Mg$_2$In$_3$MnS$_8$ (space group R$\bar{3}$m, no. 166), Mg-site Ag (Ag$_{\mathrm{Mg}}$), 1 in 4 by HSE12s → electronic DOS in a window of about ±0.4 eV centered on the Fermi energy 0.129 states/eV per atom, degree of spin polarisation around E$_F$ 80.81 %, total magnetic moment per cell 7 μB, maximum spin magnetic moment on a single atom 4.376 μB
HfRh$_6$Sn (space group P4/mmm, no. 123), Sn-site Pb (Pb$_{\mathrm{Sn}}$), 1 in 4 by HSEsol → electronic DOS in a window of about ±0.4 eV centered on the Fermi energy 0.481 states/eV per atom
CoPdGe$_2$Si$_2$ (space group R3m, no. 160), Si-site In (In$_{\mathrm{Si}}$) (4-fold site), 1 in 8 by HSE06 → electronic DOS in a window of about ±0.4 eV centered on the Fermi energy 0.221 states/eV per atom
HfNb7Al2C6 (space group P3m1), B substituting for C (site 6 of 6), 4.17% B by PBEsol → electronic DOS in a window of about ±0.4 eV centered on the Fermi energy 0.234 states/eV per atom
IrAg2CuAl4 (space group P3m1) by vdW-DF → electronic DOS in a window of about ±0.4 eV centered on the Fermi energy 0.249 states/eV per atom
Fe$_7$Al (space group I4/mmm, no. 139) by N12 → electronic DOS in a window of about ±0.4 eV centered on the Fermi energy 1.037 states/eV per atom, degree of spin polarisation around E$_F$ 9.28 %, maximum spin magnetic moment on a single atom 2.209 μB
Hf4NbCN4 (space group R3m) by r2SCAN → electronic DOS in a window of about ±0.4 eV centered on the Fermi energy 0.315 states/eV per atom
Sc2GeTe (space group R-3m), Sb substituting for Te, 1 in 7 by mBEEF → electronic DOS in a window of about ±0.4 eV centered on the Fermi energy 0.242 states/eV per atom
MgPt$_2$Ga (space group I4/mmm, no. 139), Mg-site Li (Li$_{\mathrm{Mg}}$), 1 in 8 by r2SCAN → electronic DOS in a window of about ±0.4 eV centered on the Fermi energy 0.219 states/eV per atom
YFe2BSi (space group I4mm), neutral Si-on-B antisite, 25-atom cell by HSE06 → electronic DOS in a window of about ±0.4 eV centered on the Fermi energy 0.391 states/eV per atom, degree of spin polarisation around E$_F$ -13.43 %, total magnetic moment per cell 26.71 μB, maximum spin magnetic moment on a single atom 2.939 μB
CoNi3Si8 (space group Fmmm) by PBEsol → electronic DOS in a window of about ±0.4 eV centered on the Fermi energy 0.191 states/eV per atom
Ta$_2$AgF$_{12}$ (space group P$\bar{1}$, no. 2) by SG4 → electronic DOS in a window of about ±0.4 eV centered on the Fermi energy 0.223 states/eV per atom
YAuSi (space group P31m, no. 157) by HSE06 → electronic DOS in a window of about ±0.4 eV centered on the Fermi energy 0.134 states/eV per atom
W2RuNi (space group P4/mmm) by HSE06 → electronic DOS in a window of about ±0.4 eV centered on the Fermi energy 0.421 states/eV per atom
NbMoSeTe3 (space group P3m1), Ta substituting for Nb, 1 in 4 by LDA → electronic DOS in a window of about ±0.4 eV centered on the Fermi energy 0.565 states/eV per atom, total magnetic moment per cell 0.003 μB, maximum spin magnetic moment on a single atom 0.001 μB
Nb$_4$Pt (space group Fmmm, no. 69), neutral Nb-on-Pt antisite defect (Nb$_{\mathrm{Pt}}$), 35-atom cell by HSE06 → electronic DOS in a window of about ±0.4 eV centered on the Fermi energy 0.822 states/eV per atom